CaWO<sub>4</sub> (calcium tungsten oxide) (P2/c, #13) | DFT-r2SCAN | average distance from the Ca site to its 6 nearest neighbors 2.367 Å